| formula | symmetry | system | method | remark | result | experiment |
|---|---|---|---|---|---|---|
| h-MgO | P63/mmc | - | HSE06 | - | computed band gap 4.87 eV | MgO (rock salt, Fm-3m): band gap 7.7 eV |
| cubic perovskite I3RbSn | - | - | PBEsol | - | formation energy -1.05 eV per atom | - |
| rhombohedral CCrMoN | R3m | - | PBE | - | density of states within about 0.2 eV of the Fermi level 0.392 states/eV per atom; mean Fermi velocity 3.457 10⁵ m/s; spin polarisation near the Fermi level -13.19 % | - |
| monoclinic GeN4Sn2 | P2_1/m | - | PBEsol | without LO-TO splitting | highest zone-center phonon 832 cm⁻¹ | - |
| orthorhombic NbRhRu5Ta | Pmm2 | - | r2SCAN | - | density of states within about 0.2 eV of the Fermi level 1.045 states/eV per atom | - |
| trigonal CdCl2 | P-3m1 | - | PBE+D3(BJ) | without LO-TO splitting | highest zone-center phonon 222 cm⁻¹ | - |
| trigonal AlGaN2 | P3m1 | - | LDA | - | electron effective mass 0.25 electron masses | - |
| GaInSSe | - | sheet, +0.75% biaxial strain in its plane | PBEsol | - | energy relative to the unstrained cell 0.735 meV/atom; mean in-plane stress, positive in tension 0.601 N/m | - |
| monoclinic Cl2InN2V | Cm | - | PBE+rVV10L | doubtful | electron effective mass 8.49 electron masses | - |
| monoclinic Au2ClI5Rb2 | Cm | -3% biaxial strain in the (100) plane, other dimensions held | PBEsol | - | computed band gap 0.20 eV | - |
| monoclinic O5PSb | Cc | - | PBE | - | electron effective mass 0.70 electron masses | - |
| trigonal AlGaInSb3 | P3m1 | +4.5% shear strain between [1-100] and [0001] | PBE | - | energy relative to the unstrained cell 4.427 meV/atom; shear stress 1.001 GPa | - |